Calculated properties

DFT-r2SCAN predicts that Cd3(BO3)2 [P-1] has a calculated smallest direct gap of 2.47 eV.